We ran PBEsol + non-self-consistent spin-orbit coupling on rescaled r2SCAN geometries on a freestanding 1.7-nm-thick (100)-oriented thin film of Al2 Au1 in Fm-3m (conduction along [001] at 300 K, 11 layers of atoms, each face ending in aluminum) (remark: not checked against measurements) and found that its ballistic conductance normalised to width is 14.4 G₀/nm, its area-normalized ballistic conductance is 0.657 ×10¹⁵ S/m², its specific ballistic conductance (G/A) divided by its bulk value is 0.993 and its σ/σ_bulk (same constant τ) is 0.684.

When a freestanding 4.28-nm-thick (010)-oriented thin film of Si2 Ti1 in Cmcm (31-atomic-layer slab, both surfaces Si-terminated, unrelaxed spacing of 1.99 Å to the subsurface Ti layer, T = 300 K, transport along [100]) is calculated with RPBE on rescaled r2SCAN geometries (remark: not checked against measurements), the ballistic conductance normalised to width is 20.5 G₀/nm, the area-normalized ballistic conductance is 0.367 ×10¹⁵ S/m², the specific ballistic conductance (G/A) divided by its bulk value is 1.03 and the σ/σ_bulk (same constant τ) is 0.944.

We ran PBEsol on a freestanding 1.13-nm-thick (111)-oriented thin film of Pt in Fm-3m (5 atomic layers thick, top surface covered by an ordered oxygen overlayer at 7.5 atoms nm⁻², T = 300 K, current ∥ [1-21]) (remark: not checked against measurements) and found that its Sharvin conductance per width GSh/W at a Fermi-level offset of -0.2 eV is 19.9 G₀/nm, its Sharvin conductance per width GSh/W at a Fermi-level offset of -0.1 eV is 19.5 G₀/nm, its Sharvin conductance per width GSh/W at a Fermi-level offset of +0.1 eV is 16.3 G₀/nm and its Sharvin conductance per width GSh/W at a Fermi-level offset of +0.2 eV is 15.0 G₀/nm.

When a freestanding 0.66-nm-thick (112)-oriented thin film of Nb1 P1 in I4_1md (thickness: 6 atomic layers, non-equivalent faces, top termination: Nb, top-side adsorbate: F (ordered, 3.4 atoms/nm²), T = 300 K, J ∥ [11-1]) is calculated with PBEsol on rescaled r2SCAN geometries (remark: not checked against measurements; functionals differ widely on its moments), the ballistic conductance normalised to width is 2.53 G₀/nm, the area-normalized ballistic conductance is 0.301 ×10¹⁵ S/m², the specific ballistic conductance (G/A) divided by its bulk value is 7.84, the σ/σ_bulk (same constant τ) is 4.45 and the ballistic conductance ratio G/G_clean (same crystallographic direction) is 0.743.

When a freestanding 1.2-nm-thick (11-20)-oriented thin film of Al3 Ni2 in P-3m1 (number of atomic layers: 6, T: 300 K, transport axis: [0001]) is calculated with r2SCAN (remark: not checked against measurements), the ballistic conductance normalised to width is 8.55 G₀/nm, the area-normalized ballistic conductance is 0.552 ×10¹⁵ S/m², the specific ballistic conductance (G/A) divided by its bulk value is 1.29 and the σ/σ_bulk (same constant τ) is 1.05.

We ran r2SCAN on a freestanding 0.66-nm-thick (100)-oriented thin film of Co1 Si1 in P2_13 (12 atomic layers, Co/Si termination on both surfaces, each cut 0.87 Å above the next Co/Si layer, ordered Cl adlayer on the top surface at 5.2 atoms/nm², T = 300 K, transport along the higher-conductance in-plane <100> direction) (remark: not checked against measurements; a lower magnetic state may have been missed; magnetic here, unlike the bulk, perhaps spuriously; functionals differ widely on its moments; very sensitive to the Fermi level) and found that its ballistic conductance normalised to width is 1.57 G₀/nm, its area-normalized ballistic conductance is 0.184 ×10¹⁵ S/m², its specific ballistic conductance (G/A) divided by its bulk value is 2.81, its σ/σ_bulk (same constant τ) is 3.14, its majority-spin ballistic conductance fraction G_maj/(G_maj + G_min) is 65 % and its ballistic conductance ratio G/G_clean (same crystallographic direction) is 0.454.

We ran PBEsol on rescaled r2SCAN geometries on a freestanding 0.68-nm-thick (11-20)-oriented thin film of Ru in P6_3/mmc (5 atomic layers thick, top surface covered by an ordered chlorine overlayer at 5 atoms nm⁻², T = 300 K, current ∥ [0001]) (remark: not checked against measurements; functionals differ widely on its moments) and found that its Sharvin conductance per width GSh/W at a Fermi-level offset of -0.2 eV is 8.11 G₀/nm, its Sharvin conductance per width GSh/W at a Fermi-level offset of -0.1 eV is 8.89 G₀/nm, its Sharvin conductance per width GSh/W at a Fermi-level offset of +0.1 eV is 9.07 G₀/nm and its Sharvin conductance per width GSh/W at a Fermi-level offset of +0.2 eV is 10.0 G₀/nm.

When a freestanding 3.05-nm-thick (10-10)-oriented thin film of N1 Ta1 in P-6m2 ([0001] transport at 300 K, 24 atomic planes, top and bottom surfaces differ, upper one terminated by Ta) is calculated with RPBE on rescaled r2SCAN geometries (remark: not checked against measurements), the ballistic conductance normalised to width is 7.21 G₀/nm, the area-normalized ballistic conductance is 0.181 ×10¹⁵ S/m², the specific ballistic conductance (G/A) divided by its bulk value is 6.48 and the σ/σ_bulk (same constant τ) is 6.43.

When a free-standing 0.7 nm thick (0001) film of Ti in P63/mmc (3 atomic layers, 300 K, current along [11-20]) is calculated with RPBE on rescaled r2SCAN geometries (remark: not checked against measurements; functionals differ widely on its moments), the Sharvin conductance per width GSh/W at a Fermi-level offset of -0.2 eV is 6.40 G₀/nm, the Sharvin conductance per width GSh/W at a Fermi-level offset of -0.1 eV is 7.75 G₀/nm, the Sharvin conductance per width GSh/W at a Fermi-level offset of +0.1 eV is 10.6 G₀/nm and the Sharvin conductance per width GSh/W at a Fermi-level offset of +0.2 eV is 11.2 G₀/nm.

We ran PBEsol on rescaled r2SCAN geometries on a freestanding 0.2-nm-thick (11-20)-oriented thin film of Al3 Cu2 in P-3m1 (1 monolayer, 300 K, transport along [0001]) (remark: not checked against measurements) and found that its ballistic conductance normalised to width is 3.72 G₀/nm, its area-normalized ballistic conductance is 1.41 ×10¹⁵ S/m², its specific ballistic conductance (G/A) divided by its bulk value is 2.46 and its σ/σ_bulk (same constant τ) is 2.14.

We ran PBEsol on rescaled r2SCAN geometries on a freestanding 1.79-nm-thick (001)-oriented thin film of Pt1 Si1 in Pnma (24-atomic-layer slab, both surfaces Si-terminated, unrelaxed spacing of 0.66 Å to the subsurface Pt layer, T = 300 K, transport along [100]) (remark: not checked against measurements) and found that its Sharvin conductance per width GSh/W at a Fermi-level offset of -0.2 eV is 8.48 G₀/nm, its Sharvin conductance per width GSh/W at a Fermi-level offset of -0.1 eV is 8.23 G₀/nm, its Sharvin conductance per width GSh/W at a Fermi-level offset of +0.1 eV is 7.95 G₀/nm and its Sharvin conductance per width GSh/W at a Fermi-level offset of +0.2 eV is 8.42 G₀/nm.

We ran RPBE on rescaled r2SCAN geometries on a freestanding 0.42-nm-thick (01-12)-oriented thin film of Al3 Pt2 in P-3m1 (number of atomic layers: 6, T: 300 K, transport axis: [01-1-1]) (remark: not checked against measurements) and found that its Sharvin conductance per width GSh/W at a Fermi-level offset of -0.2 eV is 2.52 G₀/nm, its Sharvin conductance per width GSh/W at a Fermi-level offset of -0.1 eV is 2.71 G₀/nm, its Sharvin conductance per width GSh/W at a Fermi-level offset of +0.1 eV is 2.95 G₀/nm and its Sharvin conductance per width GSh/W at a Fermi-level offset of +0.2 eV is 2.60 G₀/nm.

When a freestanding 4-nm-thick (111)-oriented thin film of Co in Fm-3m (number of atomic layers: 20, T: 300 K, transport axis: [10-1]) is calculated with RPBE on rescaled PBEsol geometries (remark: not checked against measurements; a lower magnetic state may have been missed), the ballistic conductance normalised to width is 65.7 G₀/nm, the area-normalized ballistic conductance is 1.24 ×10¹⁵ S/m², the specific ballistic conductance (G/A) divided by its bulk value is 0.778, the σ/σ_bulk (same constant τ) is 0.792 and the majority-spin ballistic conductance fraction G_maj/(G_maj + G_min) is 41 %.

When a free-standing 0.57 nm thick (001) film of TaP in I41md (4 atomic layers, unlike faces with the top one Ta-terminated, with 9 F atoms/nm² adsorbed in an ordered layer on the top face, 300 K, current along the less conductive in-plane <100> axis) is calculated with r2SCAN (remark: not checked against measurements), the Sharvin conductance per width GSh/W at a Fermi-level offset of -0.2 eV is 3.02 G₀/nm, the Sharvin conductance per width GSh/W at a Fermi-level offset of -0.1 eV is 2.55 G₀/nm, the Sharvin conductance per width GSh/W at a Fermi-level offset of +0.1 eV is 2.42 G₀/nm and the Sharvin conductance per width GSh/W at a Fermi-level offset of +0.2 eV is 2.51 G₀/nm.

We ran PBEsol on rescaled r2SCAN geometries on a freestanding 0.99-nm-thick (110)-oriented thin film of Al2 Cu1 in I4/mcm (9 atomic layers, Al termination on both faces, as-cut d12 = 1.35 Å to the subsurface Al layer, ordered Cl overlayer on the top face, coverage 4.9 atoms nm⁻², T = 300 K, I ∥ [001]) (remark: not checked against measurements) and found that its Sharvin conductance per width GSh/W at a Fermi-level offset of -0.2 eV is 7.25 G₀/nm, its Sharvin conductance per width GSh/W at a Fermi-level offset of -0.1 eV is 7.55 G₀/nm, its Sharvin conductance per width GSh/W at a Fermi-level offset of +0.1 eV is 6.07 G₀/nm and its Sharvin conductance per width GSh/W at a Fermi-level offset of +0.2 eV is 5.73 G₀/nm.

When a freestanding 0.78-nm-thick (10-10)-oriented thin film of Si2 Ta1 in P6_222 (atomic layers: 11, termination: Si on both faces, as-cut spacing to next Si layer: 0.66 Å, temperature: 300 K, transport direction: [0001]) is calculated with RPBE on rescaled r2SCAN geometries (remark: not checked against measurements), the ballistic conductance normalised to width is 3.46 G₀/nm, the area-normalized ballistic conductance is 0.340 ×10¹⁵ S/m², the specific ballistic conductance (G/A) divided by its bulk value is 1.02 and the σ/σ_bulk (same constant τ) is 0.551.

We ran PBEsol on rescaled r2SCAN geometries on a freestanding 1.13-nm-thick (100)-oriented thin film of Hf1 N1 in Fm-3m (number of atomic layers: 5, T: 300 K, transport axis: [011]) (remark: not checked against measurements) and found that its ballistic conductance normalised to width is 14.1 G₀/nm, its area-normalized ballistic conductance is 0.971 ×10¹⁵ S/m², its specific ballistic conductance (G/A) divided by its bulk value is 0.830 and its σ/σ_bulk (same constant τ) is 0.711.